$\mathrm{Sn_{Si}}$ (site 3 of 3) in delta-SrSiO$_3$ (site fraction 1/6) was studied in B3LYP, where its computed widest gap near the Fermi level equals 5.075 eV and its computed gap between filled and empty levels equals 5.075 eV.
Neutral $\mathrm{Se_{Br}}$ in a sheet of PtSe$_2$Br$_2$ (supercell size: 20 atoms) was studied in HSE06, where its computed widest gap near the Fermi level equals 0.867 eV, its computed gap between filled and empty levels equals 0.867 eV, its net spin moment of the cell equals 1 μB and its largest spin moment on one atom equals 0.557 μB.
When TiBaO3 (P4mm) is measured, the band gap is 3.1 eV (single crystal). tetragonal TiBaO$_3$ was studied in ωB97X, where its computed widest gap near the Fermi level equals 8.360 eV and its computed gap between filled and empty levels equals 8.360 eV.
Cd$_2$Mg$_2$CsAs$_3$ (space group No. 47) was studied in PBEsol+D3(BJ), where its computed widest gap near the Fermi level equals 0.581 eV and its computed gap between filled and empty levels equals 0.581 eV.
$\mathrm{Na_{La}}$ in double perovskite La$_2$MgGeO$_6$ (site fraction 1/8) was studied in OFR2, where its computed widest gap near the Fermi level equals 4.591 eV and its computed gap between filled and empty levels equals 0.000 eV.
$\mathrm{Se_{As}}$ in Bi$_4$As$_2$S$_3$ (space group No. 164) (site fraction 1/8) was studied in HSE06+D3(BJ), where its computed widest gap near the Fermi level equals 0.748 eV and its computed gap between filled and empty levels equals 0.000 eV.
$\mathrm{Sb_{Sn}}$ (4-fold site) in ordered SnGe$_{0.5}$Si$_{1.5}$N$_4$ (space group No. 160) (site fraction 1/4) was studied in PBEsol, where its computed widest gap near the Fermi level equals 0.892 eV and its computed gap between filled and empty levels equals 0.000 eV.
$\mathrm{Hg_{Au}}$ in AuK$_2$P (space group No. 63) (site fraction 1/8) was studied in HSE06, where its computed widest gap near the Fermi level equals 1.298 eV and its computed gap between filled and empty levels equals 0.000 eV.